Simulation summary

compound & space group & system & functional & remark & result \\
\hline
single Bi atom on Se-deficient freestanding monolayer GaSe, one Se atom removed from the top surface & - & relaxed adsorption geometry, approach from above & r2SCAN+rVV10 & - & Bader charge of Bi -0.03 e; Hirshfeld moment of Bi 0.43 μB; net spin moment 1 μB; shortest Bi-Ga distance 2.69 Å \\
one Bi atom on free-standing monolayer 1T-TiS2 with one S vacancy in the upper face & - & where it lands from below & r2SCAN+rVV10 & - & Bader charge of Bi 0.76 e; Hirshfeld moment of Bi 0.06 μB; net spin moment 2.99 μB; shortest Bi-S distance 2.54 Å; shortest Bi-Ti distance 3.10 Å \\
amorphous W$_{2}$N with one added Bi atom & - & seeded in the largest open-volume sites and relaxed, site-averaged & DFT-r2SCAN & a learned potential made the glass & Bader charge of Bi (at rest) -0.09 e; Bader volume of Bi (at rest) 23.1 Å³; magnetic moment of Bi (at rest) 0.0 μB; distance from Bi to its nearest atom (at rest) 2.77 Å \\
beta-Si$_{3}$N$_{4}$ & P6$_{3}$/m, no. 176 & Bi at the Si position, charge +1, atom: Bi with 4 N at 2.02 to 2.04 Å, part of the defect & DFT-r2SCAN & - & Bader charge of Bi (ground state) 2.11 e \\
amorphous SiO$_{2}$ with one added Bi atom & - & total charge 0, sample mean over the set of cells & DFT-r2SCAN & a learned potential made the glass; charge or spin leaves the guest in some cells & Bader charge of Bi (at the transition state of migration) 0.23 e; net spin moment (at the transition state of migration) 3 μB; distance from Bi to its nearest atom (at the transition state of migration) 2.84 Å; strain energy of the glass (at the transition state of migration) 1.12 eV \\
single Bi atom on freestanding graphene containing a V6 pore (one missing hexagon) & - & at its landing site & r2SCAN+rVV10 & - & Bader charge of Bi 1.02 e; Hirshfeld moment of Bi 0.18 μB; net spin moment 1 μB; shortest Bi-C distance 2.17 Å \\
single Bi atom on S-deficient freestanding monolayer 1H-WS$_{2}$, one S atom removed from the top surface & - & adsorption site on approach from below & r2SCAN+rVV10 & - & Bader charge of Bi 0.10 e; Hirshfeld moment of Bi 2.68 μB; net spin moment 3 μB; shortest Bi-S distance 3.61 Å \\
Bi on Ta's site in amorphous TaN & - & mean over sites & DFT-r2SCAN & a learned potential made the glass & Bader charge of Bi 0.50 e; Bader volume of Bi 19.9 Å³; magnetic moment of Bi 0.0 μB; distance from Bi to its nearest atom 2.38 Å \\